formula	symmetry	method	remark	result
WAg₂Se₄	#121	rev-vdW-DF2	without LO-TO splitting	highest optical phonon frequency at Γ 277 cm⁻¹
In3NSb2	P3m1	PET-MAD-S 1.6 (machine-learned potential)	-	V/N 27.8 Å^3/atom